Computed values

triclinic Nb<sub>3</sub>VO<sub>10</sub> (P1) / HSE03 / energy of mixing from V2O5 and Nb2O5 in the Cc structure: -13.18 meV/atom